With r2SCAN with spin–orbit coupling, we obtain for BiBa6P3 (space group P21/m) (remark: The undoped crystal's own electrons and holes change the coefficient by 10 μV/K or more up to 10¹⁸ per cm³ at 600 K and up to 10¹⁹ at 900 K, and the second set's often at heavier doping and lower temperature too. Those values hang on the gap, and on giving electrons and holes the same relaxation time. r2SCAN usually makes a gap too narrow. HSE06 gives these bands a gap of 0.78 eV) a 300 K undoped thermopower along the axis of third-highest σ of -500 μV/K, a 600 K undoped thermopower along the axis of third-highest σ of -319 μV/K and a 900 K undoped thermopower along the axis of third-highest σ of -290 μV/K.
With r²SCAN, we obtain for UNa4O5 (space group I4/m) a lattice vibrational free energy at 50 K of 53 meV/atom, a lattice vibrational free energy at 100 K of 52 meV/atom, a lattice vibrational free energy at 200 K of 41 meV/atom, a lattice vibrational free energy at 298 K of 22 meV/atom, a lattice vibrational free energy at 600 K of -76 meV/atom and a lattice vibrational free energy at 1000 K of -263 meV/atom.